DFT results

r2SCAN on HSE06 geometries run on β-Si3N4 (space group P63/m), C on Si's site next to a vacancy of N, charge -2, spin 1/2, on the N site with 3 Si at a mean 1.74 Å, about C1 symmetry, nucleus: Si with 4 N at 1.72 to 1.73 Å, 2.59 Å from the atom with the most spin (remark: the isotropic part lacks core polarization) finished: isotropic part of the ²⁹Si hyperfine tensor = -62.0 MHz, ²⁹Si anisotropic HFCC A_aniso (A∥ = A_iso + 2A_aniso) = -3.69 MHz
r2SCAN on HSE06 geometries run on diamond cubic Si (space group Fd-3m), interstitial Sc, charge +1, spin 1, about C3v symmetry, nucleus: Si with 4 Si at 2.32 to 2.35 Å, 4.83 Å from the atom with the most spin, mean of 3 alike (remark: the ground state is unsure; the isotropic part lacks core polarization) finished: isotropic part of the ²⁹Si hyperfine tensor = -8.75 MHz, ²⁹Si anisotropic HFCC A_aniso (A∥ = A_iso + 2A_aniso) = 0.21 MHz
r2SCAN on HSE06 geometries run on quartz (silica) (space group #154), substitutional Ga on the Si site (Ga_Si), charge 0, spin 1/2, about C1 symmetry, nucleus: Si with 4 O at 1.59 to 1.69 Å, 1.69 Å from the atom with the most spin (remark: HSE06, which gave the structure, may spread the hole too far; the isotropic part lacks core polarization) finished: isotropic part of the ²⁹Si hyperfine tensor = 31.5 MHz, ²⁹Si anisotropic HFCC A_aniso (A∥ = A_iso + 2A_aniso) = -0.63 MHz
PBEsol on HSE06 geometries run on 4H-silicon carbide, Ge–H complex (Ge_Si–H_i), 4H polytype, charge 0, spin 1/2, on the quasi-cubic site of Si, about Cs symmetry, nucleus: Si with 4 C at 1.88 to 1.89 Å, 3.95 Å from the atom with the most spin (remark: this charge is never the stable one; the isotropic part lacks core polarization) finished: isotropic part of the ²⁹Si hyperfine tensor = -25.5 MHz, ²⁹Si anisotropic HFCC A_aniso (A∥ = A_iso + 2A_aniso) = -3.68 MHz
DD-PBE0 on HSE06 geometries run on zircon-type hafnium silicate, vacancy on the Hf sublattice (V_Hf), charge +1, spin 1/2, about C1 symmetry, nucleus: Si with 4 O at 1.62 to 1.63 Å, 3.43 Å from the atom with the most spin (remark: the state is in doubt; the isotropic part lacks core polarization) finished: isotropic part of the ²⁹Si hyperfine tensor = 1.46 MHz, ²⁹Si anisotropic HFCC A_aniso (A∥ = A_iso + 2A_aniso) = -0.37 MHz
DD-PBE0 on HSE06 geometries run on orthorhombic disilicon dinitride oxide (space group #36), vacancy on the N sublattice (V_N), charge -2, spin 1/2, about C1 symmetry, nucleus: Si with 1 O at 1.64 Å and 3 N at 1.68 to 1.75 Å, 3.24 Å from the atom with the most spin (remark: the isotropic part lacks core polarization) finished: isotropic part of the ²⁹Si hyperfine tensor = -59.2 MHz, ²⁹Si anisotropic HFCC A_aniso (A∥ = A_iso + 2A_aniso) = -2.91 MHz
DD-PBE0 on HSE06 geometries run on ZrSiO4 (space group I41/amd), vacancy of O, charge -1, spin 1/2, about Cs symmetry, nucleus: Si with 3 O at 1.68 to 1.69 Å, 3.25 Å from the atom with the most spin (remark: the isotropic part lacks core polarization) finished: isotropic part of the ²⁹Si hyperfine tensor = 49.9 MHz, ²⁹Si anisotropic HFCC A_aniso (A∥ = A_iso + 2A_aniso) = -2.18 MHz
r2SCAN on HSE06 geometries run on zinc-blende SiGe, interstitial Si (Si_i), an ordered alloy, charge -1, spin 1/2, about C1 symmetry, nucleus: Si with 4 Ge at 2.40 to 2.41 Å, 2.96 Å from the atom with the most spin, mean of 2 alike (remark: the state is in doubt; probably depends on the cell's size; the isotropic part lacks core polarization) finished: isotropic part of the ²⁹Si hyperfine tensor = -96.9 MHz, ²⁹Si anisotropic HFCC A_aniso (A∥ = A_iso + 2A_aniso) = -2.33 MHz